Simulation summary

[r2SCAN and r2SCAN+rVV10] MgInAlSe4 [I-4]: refractive indices for light polarised (across c) = 2.311, refractive indices for light polarised (along c) = 2.348
[HSE06 + spin-orbit coupling] tetragonal tristrontium silicate (Sr3SiO5) [I4/mcm, no. 140], CB electrons: highest power factor over relaxation time (300 K) = 7.5 ×10¹⁰ W/(m K² s), highest power factor over relaxation time (600 K) = 23 ×10¹⁰ W/(m K² s), highest power factor over relaxation time (900 K) = 37 ×10¹⁰ W/(m K² s)
[r²SCAN] tetragonal La2Ag2O2TeSe [P4mm, no. 99]: volume = 21.2 Å³/atom
[r2SCAN + spin-orbit coupling] monoclinic BaPd(SO4)2 [C2/m, no. 12] (remark: The undoped crystal's own electrons and holes change the coefficient by 10 μV/K or more up to 10¹⁸ per cm³ at 900 K, and the second set's often at heavier doping and lower temperature too. Those values hang on the gap, and on giving electrons and holes the same relaxation time. r2SCAN usually makes a gap too narrow. HSE06 gives these bands a gap of 3.32 eV; The holes are so heavy that they may hop rather than move in bands, which the calculation assumes): undoped Seebeck coefficient (900 K) = -496 μV/K